Simulation summary

formula & space group & system & theory & result \\
\hline
rhombohedral Cd4SSeTe2 & R3m & +0.5% biaxial strain parallel to (0001) & DFT-HSE06 & lowest zone-center optical phonon frequency (negative if imaginary) 26.10 cm-1 \\
trigonal CdHgSe4Zn2 & P3m1 & at 4 gigapascals & DFT-HSE06 & lowest zone-center optical phonon frequency (negative if imaginary) 18.03 cm-1 \\
tetragonal Au4Lu & I4/mmm & - & DFT-PBEsol & lowest zone-center optical phonon frequency (negative if imaginary) -39.94 cm-1 \\
Ba3BPO3 & P63/mmc & - & DFT-PBEsol & lowest zone-center optical phonon frequency (negative if imaginary) 46.66 cm-1; directionally averaged lattice thermal conductivity κL at room temperature 1.579 W/m-K; lattice thermal conductivity perpendicular to the c axis at room temperature 1.691 W/m-K \\
tetragonal MoZn6Zr & P4/mmm & - & MACE-MPA-0 (machine-learned potential) & lowest zone-center optical phonon frequency (negative if imaginary) -49.47 cm-1 \\
monoclinic Co3Fe2Mn & P2/m & - & PET-OMat-S (machine-learned potential) & lowest zone-center optical phonon frequency (negative if imaginary) 132.6 cm-1 \\
orthorhombic AlAs3Ga3P & Pmm2 & +1.5% [010] uniaxial strain & DFT-PBEsol & lowest zone-center optical phonon frequency (negative if imaginary) 67.23 cm-1 \\
tetragonal As4MgPb2Zn & I-4 & +1.2% [100] uniaxial strain & DFT-r2SCAN & lowest zone-center optical phonon frequency (negative if imaginary) 48.92 cm-1 \\
orthorhombic Au2BaPbTe4 & I222 & - & rev-vdW-DF2 & lowest zone-center optical phonon frequency (negative if imaginary) 16.91 cm-1 \\
B2 CoAl & Pm-3m & +3.6% shear strain between [110] and [001] & vdW-DF-cx & lowest zone-center optical phonon frequency (negative if imaginary) 313.2 cm-1 \\
CoGe & Pnma & -1% biaxial strain in the (010) plane & DFT-PBEsol & lowest zone-center optical phonon frequency (negative if imaginary) 109.8 cm-1 \\
tetragonal Pb3Se4Zn & I-42m & lattice fixed to that of Hg3ZnSe4 & SevenNet-0 (machine-learned potential) & lowest zone-center optical phonon frequency (negative if imaginary) -54.86 cm-1 \\
trigonal HgSe2Zn & P3m1 & lattice fixed to that of CdHgSe2 & SOGGA11 & lowest zone-center optical phonon frequency (negative if imaginary) -30.53 cm-1 \\
triclinic As8MgSn4Zn3 & P1 & - & DFT-PBEsol & lowest zone-center optical phonon frequency (negative if imaginary) 42.46 cm-1 \\
MgAcGeBr & R-3m & - & HSE06+D3(BJ) & lowest zone-center optical phonon frequency (negative if imaginary) 37.91 cm-1 \\
tetragonal Au2BaGa2 & I4/mmm & +2.25% [001] uniaxial strain & DFT-r2SCAN & lowest zone-center optical phonon frequency (negative if imaginary) 55.40 cm-1 \\
cubic Nb3W5 & Im-3m & - & vdW-DF2 & lowest zone-center optical phonon frequency (negative if imaginary) 124.7 cm-1 \\
CdAs2 & I4122 & -4.5% biaxial strain in the (110) plane, other dimensions held & PET-OMat-S (machine-learned potential) & lowest zone-center optical phonon frequency (negative if imaginary) 37.65 cm-1 \\
In4AlP4Sb & R3m & - & DFT-r2SCAN & lowest zone-center optical phonon frequency (negative if imaginary) 37.65 cm-1 \\
rhombohedral Cu2MgO5Zn2 & R3m & - & DFT-PBEsol & lowest zone-center optical phonon frequency (negative if imaginary) 52.72 cm-1 \\
rhombohedral Cl6MgV & R-3 & - & DFT-PBEsol & lowest zone-center optical phonon frequency (negative if imaginary) 101.5 cm-1 \\
MnPbO3 & R-3 & - & MACE-MPA-0 (machine-learned potential) & lowest zone-center optical phonon frequency (negative if imaginary) 71.47 cm-1 \\
tetragonal In4NiPd & P4/mmm & - & DFT-PBEsol & lowest zone-center optical phonon frequency (negative if imaginary) 81.82 cm-1; phonon-limited basal-plane resistivity at room temperature 5.626 uOhm cm; c-axis resistivity due to electron-phonon scattering at room temperature 6.652 uOhm cm; electron-phonon coupling strength λ 0.287; average distance an electron travels between collisions at room temperature 16.20 nm \\
trigonal Ca2Te3Zn & P-3m1 & - & DFT-r2SCAN & lowest zone-center optical phonon frequency (negative if imaginary) 22.53 cm-1; mean electronic dielectric constant ε∞ 7.790; static refractive index n(0) averaged over directions 2.791 \\
monoclinic NbO6SnTa & Cm & +1% biaxial strain parallel to (001) & DFT-HSE06 & lowest zone-center optical phonon frequency (negative if imaginary) -75.06 cm-1 \\
cubic FeMn2Sn & F-43m & - & DFT-r2SCAN & lowest zone-center optical phonon frequency (negative if imaginary) -97.18 cm-1 \\
rhombohedral AuMg4Pd2Rh & R-3m & - & DFT-PBEsol & lowest zone-center optical phonon frequency (negative if imaginary) 78.36 cm-1 \\
tetragonal CsIn2KPb2 & P4mm & - & DFT-PBEsol & lowest zone-center optical phonon frequency (negative if imaginary) 29.07 cm-1 \\
Ti2ZnN & P63/mmc & - & DFT (LDA) & lowest zone-center optical phonon frequency (negative if imaginary) 90.83 cm-1 \\
stibnite Sb2S3 & Pnma & - & PET-OMat-S+D3(BJ) (machine-learned potential) & lowest zone-center optical phonon frequency (negative if imaginary) 28.13 cm-1 \\
monoclinic Ag6Si & C2/m & - & MACE-MPA-0 (machine-learned potential) & lowest zone-center optical phonon frequency (negative if imaginary) 69.91 cm-1 \\
rhombohedral Pb2SeSn2Te3 & R3m & -1% biaxial strain parallel to (0001) & DFT-HSE06 & lowest zone-center optical phonon frequency (negative if imaginary) 29.84 cm-1 \\